DFT results

Within r²SCAN+rVV10, the initially clean α-Al$_{2}$O$_{3}$(0001) surface with 0.7 O atoms per nm² each replaced by 2 Br (A = 1.37 nm² per surface cell) is found to have a shift of the vacuum level from the unmodified surface (against the potential deep in the slab) of 1.27 eV.